Q: What does HSE06 ΔSCF on r2SCAN geometries give for Ge on Si's site next to interstitial Na in diamond cubic Si (Fd-3m) (charge +1, atom: Na with 1 Ge at 2.51 Å and 9 Si at 2.51 to 2.79 Å, part of the defect) (remark: such values missed their lab check, which had only other elements; one k-point can split like atoms by about 0.3 eV)?
A: The core-level Na 1s binding-energy shift (relative to interstitial Na at charge +1) is 0.02 eV.

Task: estimate the HSE06 ΔSCF on r2SCAN geometries result for zirconium replacing silicon next to a sodium interstitial in α-quartz silicon dioxide (P3$_{2}$21, trigonal) (charge +1, atom: Na with 6 O at 2.19 to 2.56 Å and 2 Si at 2.82 to 2.84 Å, part of the defect) (remark: such values missed their lab check, which had only other elements).
Answer: core-level Na 1s binding-energy shift (relative to interstitial Na at charge +1) -0.18 eV